Calculated properties

Si dangling bond backed by Si_2O, with added SH, in the interface region of HfO2 on a Si(001) substrate, d = 0.6 Å into Si, interface 2: lower Si(001)/HfO2; HSE06 hybrid DFT (remark: one site in one model; the site was built around H, so may be tight; a lower structure may be missing; the passivant also bonds to other atoms; not checked against measurements); binding energy (positive if bound) relative to a free SH radical (charge 0 before and after): 3.20 eV; binding energy (positive if bound) relative to a free SH radical (Fermi level at the VBM of Si): 2.88 eV; binding energy (positive if bound) relative to a free SH radical (Fermi level at mid-gap of Si): 3.20 eV; binding energy (positive if bound) relative to a free SH radical (Fermi level at the CBM of Si): 3.08 eV
SiO2/Si0.75Ge0.25(110) strained to Si, Si dangling bond (backed by three Si, a centre of the Pb family) with added SH near the interface, located in Si0.75Ge0.25, interface 2 at a distance of 0.8 Å; HISS (remark: one site in one model; the site was built around H, so may be tight; a lower structure may be missing; not checked against measurements); binding energy (positive if bound) relative to a free SH radical (charge 0 before and after): 1.85 eV; binding energy (positive if bound) relative to a free SH radical (Fermi level at the VBM of Si0.75Ge0.25): 1.83 eV; binding energy (positive if bound) relative to a free SH radical (Fermi level at mid-gap of Si0.75Ge0.25): 1.85 eV; binding energy (positive if bound) relative to a free SH radical (Fermi level at the CBM of Si0.75Ge0.25): 1.85 eV